Computed values

We ran G0W0 from HSE06 with spin-orbit coupling on As6BiGa8N [F-43m] (start: HSE06) and found that its G0W0 class margin is 1.08 eV, its signed inversion gap at the G0W0 level (negative when bands are inverted) is -1.71 eV and its persistent inversion energy in the single-shot GW approximation is -1.08 eV.
When HfMo2O5 [C2/m] is calculated with r²SCAN, the magnetic moment is 0.0 Bohr magnetons per atom.
We ran r2SCAN+U on F3Mn [C2/c] and found that its magnetic moment is 1.0 Bohr magnetons per atom.
When Cu2Ge2O5 [Pnma] is calculated with r²SCAN, the theoretical density is 4.03 g/cm3 and the cohesive energy of the solid is 4.55 eV per atom.
We ran r²SCAN on CoPd5Sb3 [Amm2] and found that its magnetic moment is 0.0 Bohr magnetons per atom.
We ran r2SCAN0 on CsO3P [P21/c] and found that its calculated E_g is 8.3 eV.
When Ge3Hf [Cmcm] is calculated with r²SCAN, the magnetic moment is 0.0 Bohr magnetons per atom.
We ran r²SCAN on AlMn2Si3Sn3 [I4mm] and found that its volume per atom is 18 Å3/atom.
When Al11FeMn3 [P1] (double counting: fixed, bands: r2scan, kelvin: 600) is calculated with r2SCAN+DMFT at 600 K with a fixed double counting, the DMFT magnetic-ion character of the band-edge states (lesser of the two edge values, 0 if there is no gap or a broad band defines it) is 0.00 %.
We ran GGA-PBEsol on KNbMoO6 [P4bm] and found that its E_form is -2.3 eV per atom.
We ran r2SCAN+rVV10 on Mg2Se5W [P1] and found that its volume per atom is 23 Å3/atom.
When Br6GaHo [P-1] is calculated with r2SCAN+rVV10, the E_hull (compound itself excluded from the hull) is 12 meV atom⁻¹.
When the (101) CuF4Fe2O2 surface [P42/mnm] is calculated with r2SCAN+rVV10, the surface energy is 1.0 J/m2.
When AgTiF6 [C2] is calculated with r2SCAN+U, the incompressibility is 13 GPa.
When HfZn3 [Imma] is calculated with r²SCAN, the lowest Γ-point optical vibrational wavenumber is -12 cm^-1 and the highest Γ-point phonon frequency without LO–TO splitting is 203 cm^-1.
We ran r²SCAN on Pd11Si4F4 [P21] (no spin) and found that its E_form is -1.1 eV per atom.
We ran r²SCAN on O4ReRu [Pnc2] and found that its shear elastic modulus is 125 GPa and its elastic modulus (E) is 322 GPa.
When CuIr5La8 [I-4] is calculated with r²SCAN, the magnetic moment is 0.0 Bohr magnetons per atom.
We ran r2SCAN+U+rVV10 on Fe3TeI4 [P213] (remark: the magnetic order is undecided) and found that its magnetic moment is 0.0 Bohr magnetons per atom.
When O6OsTi2 [P21/c] is calculated with r2SCAN+U, the incompressibility is 248 GPa.
When As2CaO6 [P-31m] is calculated with r2SCAN+rVV10, the magnetic moment is 0.0 Bohr magnetons per atom.
When F7PdScZn [C2221] is calculated with r²SCAN, the magnetic moment is 0.0 Bohr magnetons per atom.
We ran r²SCAN on AlHfNaSe4 [C2/m] and found that its magnetic moment is 0.0 Bohr magnetons per atom.
We ran r²SCAN on Co3Pd5 [P4/mmm] and found that its shear elastic modulus is 70 GPa and its elastic modulus (E) is 188 GPa.
We ran r2SCAN+U on CrFeO3 [R3c] and found that its maximum local magnetic moment is 3.89 μ_B, its magnetization is 0.00 T and its energy gain of the FM state over the most stable alternative spin configuration is -140 meV per magnetic atom.
When Mg2O4Si [Cmc21] is calculated with AFQMC on cohesion (against r2SCAN), the AFQMC correction to the cohesive energy is -0.03 eV per atom.
We ran r²SCAN on LaCu2Au4 [Pna21] (no spin) and found that its theoretical density is 13.55 g/cm3, its cohesive energy of the solid is 4.08 eV per atom and its density of states at the Fermi level is 0.388 per eV per atom.
We ran r²SCAN on GeMn3Si2Ti3 [P-62m] and found that its maximum local magnetic moment is 3.24 μ_B, its magnetization is 0.67 T, its magnitude of the spin polarization at the Fermi level is 32 % and its energy gain of the FM state over the most stable alternative spin configuration is 94 meV per magnetic atom.
When CrFe3Li4Ni2O10 [P-1] is calculated with r2SCAN+U, the E_form is -1.9 eV per atom.
We ran r2SCAN+U on BaCu2O3 [P43212] and found that its theoretical density is 6.25 g/cm3 and its E_hull (compound itself excluded from the hull) is 27 meV atom⁻¹.
We ran r²SCAN on In2Ti5W3 [P4/mmm] and found that its theoretical density is 9.88 g/cm3, its E_hull (compound itself excluded from the hull) is 42 meV atom⁻¹, its cohesive energy of the solid is 5.36 eV per atom and its density of states at the Fermi level is 0.71 per eV per atom.
When BaCo2N3Nb [P21/m] is calculated with r²SCAN, the calculated E_g is 0.0 eV.